Simulation summary

| compound | functional | remark | combined area of the spin-up and spin-down Fermi surfaces [Å⁻²] | average carrier speed at the Fermi level [×10⁵ m/s] | electronic density of states at the Fermi energy, N(E_F) [states/(eV atom)] |
|---|---|---|---|---|---|
| L12 HfRh₃ | TASK | not checked against measurements | 42.2 | 5.91 | 0.794 |